HSE12+SOC run on (100) PtSi2 surface (space group Pnnm, orthorhombic), 11.3 Å slab finished: electronic DOS in a window of about ±0.2 eV centered on the Fermi energy = 0.291 states/eV per atom